{"formula": "wurtzite GaP", "sg": "P63mc", "case": "(10-10) surface, 10.0 Å film", "observed": "GaP (F-43m): electron affinity = 3.7 eV", "xc": "PBE", "electron affinity [eV]": 3.79}